Computed values

When the H-H pair (Hᵢ–Hᵢ) in α-quartz SiO₂ (charge -1, spin 1/2, about C2 symmetry, nucleus: O with 2 Si at 1.58 to 1.69 Å, 2.61 Å from the atom with the most spin, mean of 2 alike) is calculated with HSE06 (remark: this charge is never the stable one), the PAW-sphere p spin population of the atom is 0.015 electrons.
We ran HSE06 on a substitutional Cr impurity at the Hf site (Cr_Hf) in m-HfO₂ (charge -1, spin 3/2, about C1 symmetry, nucleus: O with 1 Cr at 1.94 Å and 2 Hf at 2.04 to 2.05 Å, 1.94 Å from the atom with the most spin) and found that its PAW-sphere p spin population of the atom is -0.011 electrons.